First-principles data

Formula & Space group & System & Method & Remark & Isotropic hyperfine parameter a(⁶⁹Ga) [MHz] & Axial hyperfine coupling constant b of ⁶⁹Ga (with A∥ = a + 2b) [MHz] \\
\hline
wurtzite gallium nitride & - & In–vacancy defect pair (In$_\text{Ga}$–V$_\text{Ga}$), charge 0, spin 3/2, about Cs symmetry, nucleus: Ga with 4 N at 1.92 to 1.94 Å, 1.94 Å from the atom with the most spin, mean of 2 alike & DD-PBE0 on HSE06 geometries & the isotropic part lacks core polarization & -31.8 & -0.38 \\
β-Ga2O3 & C2/m & C on O's site next to Si on Ga's site, charge 0, spin 1/2, on the Ga site with 4 O at a mean 1.84 Å and the O site with 3 Ga at a mean 1.87 Å, about C1 symmetry, nucleus: Ga with 1 C at 1.94 Å and 5 O at 1.98 to 2.20 Å, 1.94 Å from the atom with the most spin & PBEsol on HSE06 geometries & the isotropic part lacks core polarization & -181 & 4.52 \\
zinc-blende gallium arsenide & #216 & Mg–vacancy defect pair (Mg$_\text{Ga}$–V$_\text{As}$), charge +1, spin 1/2, about C3v symmetry, nucleus: Ga with 4 As at 2.46 to 2.48 Å, 3.82 Å from the atom with the most spin, mean of 6 alike & DD-PBE0 on HSE06 geometries & this charge is never the stable one; not fully relaxed; the isotropic part lacks core polarization & 34.7 & 1.80 \\
zinc-blende gallium phosphide & - & Pd at the Ga position (Pd$_\text{Ga}$), charge 0, spin 3/2, about Td symmetry, nucleus: Ga with 4 P at 2.36 Å, 6.67 Å from the atom with the most spin, mean of 12 alike & hybrid DFT (HSE06) & the ground state is unsure; the isotropic part lacks core polarization & -2.40 & -0.08 \\
IGZO & #10 & Li–F defect pair (Li$_\text{Zn}$–F$_\text{i}$), Ga and Zn ordered in rows, charge +1, spin 3/2, about C1 symmetry, nucleus: Ga with 5 O at 1.85 to 2.07 Å, 4.31 Å from the atom with the most spin & PBEsol on HSE06 geometries & the isotropic part lacks core polarization & -25.8 & -0.35 \\